Calculated properties

- MnFe2Al3, (101) film, film thickness ~8 Å, {310}-oriented with respect to the parent cubic axes, Cd in place of the outermost Al: AM05 work function 3.8 eV
- (010)-oriented Ba2N2At surface in C2/c, 4.4 Å thick film: r2SCAN work function 2.0 eV
- (010)-oriented silver indium selenide surface in Pna21, 17.1 Å thick film: PBEsol+D3 ionization potential 5.5 eV
- SnGeTe3 in Ima2, In_Sn defect, site fraction 1/6: HSE06 D(E) averaged from about 0.4 eV below to about 0.4 eV above EF 0.214 states/eV per atom
- MnCo2Al in P4/mmm, Co_Al⁰ defect, 32-site supercell, all Δμ = 0 relative to the elemental phases: HSE06 (remark: doubtful: it includes the strain energy of another functional's geometry) defect formation enthalpy ΔHf -1.3 eV
- Fe3B2 in P4/mbm: HSE06 theoretical band gap 0.0 eV
- La2Sc4Ge3O2 in I4/mmm, C_O defect, site fraction 1/6: BEEF-vdW D(E) averaged from about 0.4 eV below to about 0.4 eV above EF 0.549 states/eV per atom
- MoCo3Si4 in R3, Al_Si defect (next to 6 Co, 1 Mo and 6 Si), site fraction 1/16: r²SCAN+SOC D(E) averaged from about 0.4 eV below to about 0.4 eV above EF 0.701 states/eV per atom